DFT results

* MoSi2-type Ti<sub>2</sub>Pd, under biaxial strain of -4.5% in the (100) plane: DFT-r2SCAN lowest zone-center optical phonon frequency (negative if imaginary) 160.6 1/cm
* Sc<sub>2</sub>IrCu (space group Fm-3m), under biaxial strain of +2.4% in the (110) plane: MACE-MPA-0 (machine-learned potential) lowest zone-center optical phonon frequency (negative if imaginary) 58.31 1/cm
* Pb<sub>2</sub>CuZnO<sub>4</sub> (space group P4/mmm): DFT-PBEsol lowest zone-center optical phonon frequency (negative if imaginary) -85.99 1/cm
* Ti2PtAg (space group P4/mmm): EAM (force field) lowest zone-center optical phonon frequency (negative if imaginary) 100.6 1/cm
* HfRu4Zn2Ge (space group P4/mmm): DFT-PBEsol lowest zone-center optical phonon frequency (negative if imaginary) 91.65 1/cm, e-ph resistivity at room temperature (I ∥ ab) 19.64 μΩ cm, ρ<sub>c</sub> (phonon-limited, 300 K) 25.00 μΩ cm, λ<sub>ep</sub> 0.375, mean free path l<sub>e</sub> of conduction electrons at room temperature 4.249 nm
* Ba<sub>2</sub>Mg<sub>2</sub>Bi<sub>2</sub>O (space group P6<sub>3</sub>/mmc): PET-OMat-S (machine-learned potential) lowest zone-center optical phonon frequency (negative if imaginary) 30.57 1/cm, average lattice thermal conductivity at room temperature 1.972 W/m·K, lattice thermal conductivity perpendicular to the c axis at room temperature 2.065 W/m·K, κ<sub>L</sub>,c(300 K) 1.786 W/m·K, orientation-averaged phonon thermal conductivity at room temperature for isotopically pure material 1.975 W/m·K
* ordered Ge<sub>0.25</sub>Sn<sub>0.625</sub>Si<sub>0.125</sub> (space group Cmm2), +3% biaxial strain in (001), no Poisson relaxation: SevenNet-0 (machine-learned potential) lowest zone-center optical phonon frequency (negative if imaginary) 33.00 1/cm
* AlMo<sub>7</sub> (space group P4/mmm): DFT-PBEsol lowest zone-center optical phonon frequency (negative if imaginary) 143.2 1/cm
* Ag<sub>2</sub>HgGeS<sub>2</sub>Te<sub>2</sub> (space group C2), uniaxial strain ε = -3% along [010]: DFT-r2SCAN lowest zone-center optical phonon frequency (negative if imaginary) 23.41 1/cm
* TaRuRhGa (space group F-43m), on the lattice of ZrRuRhGa: DFT-PBEsol lowest zone-center optical phonon frequency (negative if imaginary) 134.4 1/cm
* SrTaP<sub>2</sub>O<sub>8</sub> (space group C2/m), under biaxial strain of -1% in the (001) plane: DFT-PBEsol lowest zone-center optical phonon frequency (negative if imaginary) 19.00 1/cm
* ordered HfTa<sub>0.5</sub>Nb<sub>0.5</sub>C<sub>2</sub> (space group Cmmm): PET-OMat-S (machine-learned potential) lowest zone-center optical phonon frequency (negative if imaginary) 103.3 1/cm
* ordered In<sub>0.25</sub>Ga<sub>0.5</sub>Al<sub>0.25</sub>Sb (space group Amm2): DFT (LDA) lowest zone-center optical phonon frequency (negative if imaginary) 31.32 1/cm
* TlScTe<sub>2</sub> (space group R3m): DFT-r2SCAN lowest zone-center optical phonon frequency (negative if imaginary) 43.80 1/cm
* TaMoInC (space group P-3m1): MACE-MPA-0 (machine-learned potential) lowest zone-center optical phonon frequency (negative if imaginary) 49.96 1/cm
* WAu<sub>5</sub> (space group Cmmm): DFT-HSE06 lowest zone-center optical phonon frequency (negative if imaginary) 56.06 1/cm
* δ-WN (space group P-6m2), +1.5% [0001]/[1-100] shear strain: HISS lowest zone-center optical phonon frequency (negative if imaginary) 488.1 1/cm
* La<sub>3</sub>N<sub>2</sub>S (space group P-3m1): MACE-MPA-0 (machine-learned potential) lowest zone-center optical phonon frequency (negative if imaginary) 69.66 1/cm
* PtAu<sub>2</sub> (space group C2/m), uniaxial strain ε = +1.2% along [100]: CHGNet 0.3.0 (machine-learned potential) lowest zone-center optical phonon frequency (negative if imaginary) 39.81 1/cm
* Sb<sub>4</sub>Se<sub>3</sub> (space group R-3m), uniaxial [1-100] strain of +2%, laterally clamped: rVV10 lowest zone-center optical phonon frequency (negative if imaginary) 23.49 1/cm
* Ca<sub>2</sub>ScNbO<sub>6</sub> (space group Fm-3m): DFT-PBEsol lowest zone-center optical phonon frequency (negative if imaginary) -230.2 1/cm, average high-frequency dielectric constant 5.016, mean long-wavelength refractive index 2.240, optical anisotropy Δn (n<sub>e</sub> − n<sub>o</sub>) 0.000
* Mg2ZrO4 (space group C2/m): DFT-PBEsol lowest zone-center optical phonon frequency (negative if imaginary) 153.2 1/cm, average high-frequency dielectric constant 3.514, average lattice thermal conductivity at room temperature 12.65 W/m·K, orientation-averaged phonon thermal conductivity at room temperature for isotopically pure material 12.80 W/m·K, mean long-wavelength refractive index 1.875
* ScNb<sub>2</sub>Mn<sub>3</sub> (space group P4/mmm), at 4 GPa: DFT-HSE06 (remark: doubtful: the cells may be in different spin or electronic states, so their differences needn't come from the stated change) lowest zone-center optical phonon frequency (negative if imaginary) 88.36 1/cm
* Ca<sub>8</sub>AgAu<sub>3</sub> (space group P422): PET-MAD-S 1.6 (machine-learned potential) lowest zone-center optical phonon frequency (negative if imaginary) 24.74 1/cm